## Li2Bi2Ta2O9 [Pbam]
r²SCAN results
density: 7.54 g cm⁻³
energy above the convex hull of competing phases: 168 meV/atom
cohesive energy: 5.52 eV atom⁻¹

## SmPdSn [P-62m]
GGA-PBE results
density: 9.09 g cm⁻³
energy above the convex hull of competing phases: -91 meV/atom
electronic density of states at the Fermi level N(E_F): 0.36 per eV per atom

## K2Mn2FeS4 [Ibam]
r2SCAN+rVV10 results
density: 3.12 g cm⁻³
cohesive energy: 4.05 eV atom⁻¹

## LaLuS3 [Cmcm]
r2SCAN+rVV10 results
density: 5.83 g cm⁻³
energy above the convex hull of competing phases: -11 meV/atom
cohesive energy: 6.08 eV atom⁻¹

## K2S2O7 [Cm]
GGA-PBE results
density: 1.91 g cm⁻³
cohesive energy: 4.35 eV atom⁻¹
experiment: K2S2O7 (C2/c): density 2.512 g/cm³ (298 K)

## KURuO6 [F-43m]
r²SCAN results
density: 6.10 g cm⁻³
cohesive energy: 5.50 eV atom⁻¹

## Ho4Sc2O9 [C2/m]
r²SCAN results
density: 7.80 g cm⁻³
energy above the convex hull of competing phases: 30 meV/atom

## FeNbSe3 [P2_1/m]
r2SCAN+rVV10 results
density: 5.82 g cm⁻³
energy above the convex hull of competing phases: 31 meV/atom
cohesive energy: 4.69 eV atom⁻¹
electronic density of states at the Fermi level N(E_F): 0.18 per eV per atom

## LiBa2Rh [Fm-3m]
r2SCANh results
density: 5.30 g cm⁻³

## PtSnBr6 [R3]
rev-vdW-DF2 results
density: 5.37 g cm⁻³

## Ge(TeO3)2 [P21/c]
GGA-PBE results
density: 4.92 g cm⁻³
energy above the convex hull of competing phases: -11 meV/atom
cohesive energy: 4.23 eV atom⁻¹

## Ca5Ti3F16 [R-3m]
r²SCAN results
density: 3.56 g cm⁻³
energy above the convex hull of competing phases: 29 meV/atom
cohesive energy: 5.45 eV atom⁻¹

## EuPbBi2 [P4/mmm]
r2SCAN+rVV10 results
density: 10.62 g cm⁻³
energy above the convex hull of competing phases: 26 meV/atom
cohesive energy: 3.19 eV atom⁻¹
electronic density of states at the Fermi level N(E_F): 0.64 per eV per atom

## LiCuMgF6 [P-31c]
r²SCAN results
density: 3.86 g cm⁻³
cohesive energy: 4.09 eV atom⁻¹

## LuAsTe [Pnma]
r²SCAN results
density: 8.64 g cm⁻³
cohesive energy: 4.37 eV atom⁻¹

## Li2HfO3 [C2/m]
GGA-PBE results
density: 6.38 g cm⁻³
energy above the convex hull of competing phases: 32 meV/atom
cohesive energy: 5.91 eV atom⁻¹
experiment: Li2HfO3 (Cc): density 6.54 g/cm³ (directly measured, not X-ray density)

## CsK2VS4 [P-4]
r2SCAN+rVV10 results
density: 2.68 g cm⁻³
energy above the convex hull of competing phases: 74 meV/atom
cohesive energy: 3.82 eV atom⁻¹

## Fr2Rb2OBr2 [Pbam]
r2SCAN+rVV10 results
density: 4.83 g cm⁻³
energy above the convex hull of competing phases: 26 meV/atom

## TaFe2Ru [F-43m]
r²SCAN results
density: 11.88 g cm⁻³
energy above the convex hull of competing phases: 66 meV/atom
cohesive energy: 6.04 eV atom⁻¹
electronic density of states at the Fermi level N(E_F): 0.28 per eV per atom

## NpB12 [Fm-3m]
r²SCAN results
density: 5.81 g cm⁻³
energy above the convex hull of competing phases: -11 meV/atom
cohesive energy: 6.31 eV atom⁻¹
electronic density of states at the Fermi level N(E_F): 0.28 per eV per atom

## TlAg3Te2 [Pmmn]
GGA-PBE results
density: 8.00 g cm⁻³
energy above the convex hull of competing phases: 13 meV/atom
cohesive energy: 2.54 eV atom⁻¹

## Cs2AgAu [Fm-3m]
r²SCAN results
density: 5.76 g cm⁻³
energy above the convex hull of competing phases: 67 meV/atom
cohesive energy: 2.04 eV atom⁻¹

## CuIrS4 [P2_1/c]
r²SCAN results
density: 6.75 g cm⁻³
cohesive energy: 4.14 eV atom⁻¹
electronic density of states at the Fermi level N(E_F): 0.199 per eV per atom

## Ca6Cu2Sn7 [C2/m]
GGA-PBE results
density: 4.89 g cm⁻³
energy above the convex hull of competing phases: -12 meV/atom
cohesive energy: 3.26 eV atom⁻¹
electronic density of states at the Fermi level N(E_F): 0.34 per eV per atom